Calculations on Re on Si's site in zinc-blende SiGe [F-43m] (an ordered alloy, in its lowest form at each charge) with r²SCAN (remark: not checked against measurements) yield a diagonal component of the isotropic elastic dipole tensor, P_11 = P_22 = P_33 (charge state +1, E_F at VBM, positive for lattice expansion) of 2.6 eV.

Calculations on substitutional Nb on the Zr site in rock-salt ZrN with r²SCAN (remark: not checked against measurements) yield an isotropic elastic dipole (positive for lattice expansion) of -4.3 eV.